crystal  symmetry  case  method  remark  result
Si2H6* dissociation to SiH3SiH2* + H* on the (111) face of Si-terminated CoSi2 carrying 1.8 PF3 per nm²  -  surface cell area 1.12 nm²  harmonic transition-state theory on RPBE//rev-vdW-DF2  the barrier may be far too high, as the top wasn't joined to the reactant; any barrier to entering the layer is left out; no saddle, as the path falls straight to the products  common logarithm of the reaction probability per surface collision from the gas phase at 300 °C, layer blocking not included -9.2
cubic ordered Mg0.125Zn0.875Se  F-43m  Ge incorporated on the Se sublattice (Ge_Se), ordered-alloy host, Wyckoff position 16e, coordinated by 4 Zn atoms (mean bond length 2.47 Å)  DD-RSH-CAM  -  (+2/+4) level relative to the valence band maximum 0.74 eV; (+2/+4) level's depth below the conduction band minimum 2.46 eV; (+1/+2) level relative to the valence band maximum 0.85 eV; (+1/+2) level's depth below the conduction band minimum 2.35 eV; (0/+1) level relative to the valence band maximum 1.15 eV; (0/+1) level's depth below the conduction band minimum 2.05 eV
F-covered monoclinic ZrO2(-111), 18.0 F atoms/nm²  -  ligand transfer F* + SiCl(CH3)3 → Cl* + SiF(CH3)3, which hands Cl to a top Zr atom (originally bonded to 5 F and 3 O), 1.33 nm² surface cell  HSE06-D3(BJ)//r²SCAN+rVV10  not checked against measurements; other bonds change too; the product has a lower form; the starting site has a lower form; the surface is metastable, as it has a lower form  net reaction energy including product desorption, relative to the separated reactants 0.74 eV; energy to desorb the gaseous product 1.40 eV
clean Ta(110) surface  -  surface Ta atom (bonded to 10 Ta, and to Mo and Cl of the adsorbate; level with the adsorbate-free surface's top heavy atom) beside reacted MoCl5 (split into Mo (on Ta) and 5 × Cl (on Ta)), coverage 0.81 × 10¹⁴ cm⁻²  r²SCAN on r²SCAN+rVV10 geometries  other products may be lower  initial-state Bader charge of Ta (no core hole) 0.32 e; net Bader charge of the core-ionized tantalum atom, core-hole charge included -0.39 e
the aqueous oxidation of the In-P bond of In(OH)2(H2O)-PH2 (a cluster model of InP) by H2O2  -  4 further explicit waters, etchant at 1 mol/L, multistep oxidation  r²SCAN-D4/SMD//B3LYP-D4  this method missed its lab check; B3LYP-D4 and ωB97M-V disagree, so the saddle may be misplaced; the metal has fewer neighbors than in many solids, so may react far more easily than its film; the metal may hold too few waters; ωB97M-V's barriers on metals are below measured ones  ΔG‡(25 °C, largest rise from reactants or any earlier minimum) 68.2 kJ/mol; log10(k_Eyring/s⁻¹) per bond at 25 °C with 1 mol/L etchant 0.8
4H-carborundum  -  S-vacancy pair (S_C–V_C), 4H polytype, charge 0, C1 symmetry, atom: the defect's S, with 4 Si as neighbours  HSE06 at r²SCAN's lattice  the structure may be metastable in r2SCAN  Einstein wavenumber ν̃_E in the stiffest direction with the remaining atoms held fixed 422 1/cm
a-Ta2O5 functionalized with OH at 4.7 groups/nm²  -  C atom (in C8H19N2Ta; bonded to 3 H and C; one of 5 alike) of the adsorbed product of the step O-H* + O-Ta(NtBu)(NEt2)2* → (O)2Ta(NtBu)(NEt2)* + HNEt2 (earlier: Ta(NtBu)(NEt2)3 binds at O-H and loses NEt2 as HNEt2), coverage 0.79 × 10¹⁴ cm⁻²  HSE06 ΔSCF on r²SCAN+rVV10 geometries  not checked against measurements; one small patch, and a learned potential made the glass; the surface is metastable, as it has a lower form; the product may have lower forms  core-level C 1s binding-energy shift (relative to C bonded to 3 H and C in gaseous Ta(NtBu)(NEt2)3, C-C 1.53 Å) -0.59 eV
wurtzite aluminium nitride  -  B-Mg pair (B_Al–Mg_Al), charge state +1, Cs symmetry  RPBE at r²SCAN's lattice  -  smallest bond length r(B–N) at the defect centre 1.479 angstrom
SiO2(101) (α-cristobalite, 4.9 single silanols/nm²)  -  gain peak (mostly the O-H stretch of OH bonded to Hf and Si) in the infrared difference spectrum (after less before, reacting groups only, field normal to the surface, 20 cm-1 line width) of the step O-H* + Hf(NEt2)4 → O-Hf(NEt2)3* + HNEt2, cell area 1.6 nm²  r²SCAN+rVV10  not checked against measurements; the product may have lower forms  IR intensity gained per cell (single-line equivalent at equal height) 15 km/mol
wurtzite gallium mononitride  P63mc  Mg-Mg pair (Mg_Ga–Mg_Ga), global-minimum configuration found for each charge state  HSEsol  not checked against measurements  P_min (q = -1, EF at VBM), lowest principal value of the elastic dipole tensor Pij (P > 0 for expansion) 5.6 eV; second-largest principal value of the elastic dipole tensor Pij at q = -1 with the Fermi level at the valence band edge (positive sign for expansion) 10.1 eV; highest elastic dipole principal value for the defect with charge -1, Fermi level at the top of the valence band (expansion positive) 10.7 eV
β-Si3N4(0001) covered with NH2 (6.0 nm⁻²) and NH (6.0 nm⁻²)  -  gain peak (mostly the N-H stretch of hydrogen-bonded NH2 bonded to Hf and Si) in the infrared difference spectrum (after less before, reacting groups only, field normal to the surface, 20 cm-1 line width) of the step N-H* + HfBr4 → N-HfBr3* + HBr, cell area 1.5 nm²  r²SCAN+rVV10  such values missed their lab check in r2SCAN+rVV10; the product may have lower forms  vibrational frequency in the harmonic approximation 3231 1/cm
amorphous oxide with a metal composition of In:Ga:Zn = 1:3:6  -  Zn atom (neighbours O at 1.85, 1.90 and 1.94 Å; nearest metal Ga at 2.98 Å; 2.41 Å from the defect) at an O vacancy (charge +2; the missing O was bonded to 2 Ga and 1 Zn; nearest metals Ga at 1.6 Å, Ga at 2.0 Å, Zn at 2.4 Å, Ga at 3.3 Å and Zn at 3.3 Å)  HSE06 on r²SCAN geometries  such values missed their lab check; a learned potential made the glass; includes a lasting rearrangement of the glass  ⁶⁷Zn quadrupolar coupling constant C_Q 57.3 MHz; quadrupolar asymmetry parameter ηQ 0.19
anatase TiO2(001) with a terminal hydroxyl coverage of 4.7 OH/nm²  -  reaction O-H* + O-Ti(OiPr)3* → (O)2Ti(OiPr)2* + iPrOH (later ligand exchange; following O-H* + Ti(OiPr)4 → O-Ti(OiPr)3* + iPrOH; the grafted Ti is bonded to one O and one OH of the surface), 1.28 nm² surface cell  r²SCAN+rVV10  this method missed its lab check on barriers; the path ends above the lowest product, and the step's own rise may be far lower  energetic span δE, max(Ej − Ei) with state j after state i, desorption included 1.53 eV
α-Al2O3  R-3c  interstitial Ir, charge -2, spin 1/2, about C1 symmetry, nucleus: Al with 4 O at 1.76 to 1.90 Å and 1 Ir at 2.25 Å, 2.25 Å from the atom with the most spin  PBEsol on HSE06 geometries  a lower, rearranged state exists  quadrupole coupling constant CQ(²⁷Al) 7.75 MHz; net spin within the atom's Voronoi cell 0.003 electrons
indium zinc oxide (amorphous, 1 In per 5 Zn)  -  O atom (bonded to 4 Zn; 3.29 Å from the defect) at interstitial H (charge +1; as a hydroxyl; nearest metals Zn at 2.3 Å, Zn at 2.3 Å, Zn at 2.6 Å, Zn at 2.6 Å and Zn at 2.7 Å)  r2SCAN meta-GGA  such values missed their lab check; a learned potential made the glass  ¹⁷O quadrupole coupling constant (C_Q) 4.18 MHz; quadrupolar asymmetry parameter ηQ 0.11
Mo diffusion along the (10-12)[1-210] symmetric tilt grain boundary in hcp Ru  -  -  RPBE  the same calculation in r2SCAN missed its lab check  Em(Mo_Ru–V_Ru) along [1-210] 2.08 eV; Em(Mo_Ru–V_Ru) along [10-1-1] 2.40 eV
surface step Al(C2H5)3(ads) → Al(C2H5)2(ads) + C2H5(ads) on Al/Rh-terminated RhAl(110) with a preadsorbed F coverage of 9.9 nm⁻²  -  surface cell area 1.01 nm²  r²SCAN+rVV10//rev-vdW-DF2  the same calculation in rev-vdW-DF2 missed its lab check on clean surfaces' barriers; the layer has a lower arrangement that the search missed; the surface itself rearranges; counts from the reactant's rearranged layer; the top may be too high, as its layer is in a higher form than the reactant's; the search may have missed a lower arrangement of the layer; may include a further rebuilding of the surface; any barrier to entering the layer is left out  apparent activation energy relative to the gas-phase reactant -2.46 eV
H_O (one H on an O site) in amorphous In-Sn-Zn oxide with In:Sn:Zn = 1:1:1  -  averaged over sites  DD-PBE0  a learned potential made the glass; not checked against measurements; in r2SCAN it would probably ionise first at some sites  ΔE‡ of the lowest-barrier hop from H on metal to hydroxyl, defect charge +1 1.22 eV; lowest barrier for a single H hop between metal atoms, charge state +1 2.04 eV
third intermediate in the aqueous cleavage of the Si-N bond of Si(OSiH3)(NH2)2-NHSiH3 (a cluster model of silicon oxynitride) by two HF  -  3 further explicit waters, etchant at 1 mol/L, its parts already together, associative path; at this point: adduct  B3LYP-D4/C-PCM  -  distance between the central Si and the leaving N 1.771 angstrom; interatomic distance between Si and F in the new bond 1.703 angstrom; angle of the new bond relative to the bond to the leaving group 93 degrees
the gas-phase protolysis Si(OCH3)4 + HCl → SiCl(OCH3)3 + CH3OH  -  -  ωB97M-V//ωB97X-D3(BJ)  -  H(products) − H(reactants) at 298 K 11.5 kJ/mol; reaction free energy ΔG at 100 °C and 1 bar 3.6 kJ/mol; reaction free energy ΔG at 200 °C and 1 bar 0.9 kJ/mol; reaction free energy ΔG at 300 °C and 1 bar -1.9 kJ/mol; reaction free energy ΔG at 400 °C and 1 bar -4.7 kJ/mol
polar orthorhombic ZrO2 (space group 29) with cation-site Er at 6.25% and compensating O vacancies on 1.56% of the O sublattice  -  (001) epitaxial film, biaxial strain of +2%, alloy modelled by one Zr30Er2O63 SQS, spatially uniform switching where the spacer layers turn polar and the polar layers turn into spacers  GGA-PBEsol  not checked against measurements; probably an upper bound  transition-state energy for polarization switching, relative to the initial polar state 12.3 meV per formula unit
ALD of W (thermal mode, substrate W(110), reactant 1 W((CH3)3CN)2(N(CH3)2)2, reactant 2 HCHO)  -  doses: 10 Pa for 2 s then 100 Pa for 10 s, with 5 s purges  a mean-field microkinetic model on RPBE//rev-vdW-DF2 (worse than guessing on published processes)  this model missed its lab check; the model has no sink for the precursor's carbon, so any that stays limits growth; saturation is unsure, as dense layers rebuild the surface; no growth of W, with solid WC favoured; that may be false, as this functional puts deposition too far uphill  net GPC (W, 400 °C) 0.00 atoms/nm²
hexagonal AlCTi2  P63/mmc  Cr incorporated on the Al sublattice (Cr_Al)  PBEsol on r²SCAN geometries  not checked against measurements  defect formation energy of dissolved Cr, chemical potentials fixed by bulk Cr and bulk Al 2.47 eV
a shorted capacitor of wurtzite Al0.67Sc0.33N (0001) between Ti-ended TiN(111) electrodes  -  8 cation planes thick, ordered alloy with zigzag chains of the rarer cation, rock-salt TiN strained to fit the film, abrupt single-domain model, with Mo in place of the metal of the electrode's first plane at its top interface, polarized away from the top interface, at the interface that the polarization points away from  r²SCAN+rVV10  not checked against measurements; the electrode is strained by up to 5.6%; an electrode reconstructed  density of atomic contacts across the interface between film-side Sc and electrode-side Mo 14.5 per nm²; minimum d(Sc–Mo) across the interface (film Sc, electrode Mo) 2.71 angstrom; mean interfacial bond length between film Sc and electrode Mo 3.19 angstrom